{"compound": "B-Nb2O5", "space_group": "C2/c", "system": "Br on O's site, on the 4e site with 2 Nb neighbours at a mean 1.93 Å", "method": "hybrid DFT (HSE06)", "r_min(Br–O), charge state q = +7 [angstrom]": 1.67, "off-center displacement of Br (charge state +7) [angstrom]": 2.19, "r_min(Br–Nb), charge state q = +1 [angstrom]": 2.55, "off-center displacement of Br (charge state +1) [angstrom]": 0.63, "r_min(Br–Nb), charge state q = 0 [angstrom]": 2.51, "off-center displacement of Br (charge state 0) [angstrom]": 0.68}